Simulation summary

Compound, System, Functional, Remark, Average initial-state O 1s core-level binding energy shift relative to the same atoms in the defect-free structure [eV]
amorphous In-Ga-Zn oxide (In:Ga:Zn = 2:1:3), "13 O atoms (those within 4 Å of the defect) at an O vacancy (charge +2; the missing O was bonded to 1 In, 1 Ga and 2 Zn; nearest metals Zn at 2.2 Å, Ga at 2.3 Å, Zn at 2.4 Å, In at 2.6 Å and Zn at 3.4 Å)", r²SCAN, "not checked against measurements; a learned potential made the glass; without the cell's charged background, about 0.2 eV higher per unit of positive charge", 0.29
a-GaZnO (Ga:Zn = 1:1), "13 O atoms (those within 4 Å of the defect) at an O vacancy (charge +2; the missing O was bonded to 1 Ga and 3 Zn; nearest metals Ga at 2.1 Å, Zn at 2.7 Å, Zn at 2.8 Å, Zn at 2.9 Å and Ga at 3.2 Å)", r²SCAN, "not checked against measurements; a learned potential made the glass; includes a lasting rearrangement of the glass; without the cell's charged background, about 0.2 eV higher per unit of positive charge", 0.12
a-InZnO (In:Zn = 5:1), "12 O atoms (those within 4 Å of the defect) at an O vacancy (charge 0; the missing O was bonded to 1 In and 2 Zn; nearest metals Zn at 1.6 Å, Zn at 1.6 Å, In at 1.8 Å, In at 3.1 Å and In at 3.6 Å)", r²SCAN, not checked against measurements; a learned potential made the glass, 0.01